Computed values

We ran HSE06 hybrid DFT on Sr₃Al₂As₄ (space group C2/c) and found that its calculated bandgap energy is 1.80 eV.

When Gd₃Si₂O₈Br (space group Ima2) is calculated with HSE06 hybrid DFT, the calculated bandgap energy is 5.66 eV.